When C₂H₆ adsorbed on CoAl(110) exposing both Al and Co atoms is calculated with RPBE//rev-vdW-DF2 (remark: the same calculation in rev-vdW-DF2 missed its lab check), the chemisorption or physisorption energy (negative if bound) is 0.13 eV and the formation energy referenced to gas-phase CH₄ and H₂ is 0.95 eV. When NH₃ surface species on an Al₃Ta(110) slab with aluminum termination is calculated with RPBE//rev-vdW-DF2 (remark: the same calculation in rev-vdW-DF2 missed its lab check), the chemisorption or physisorption energy (negative if bound) is -0.55 eV.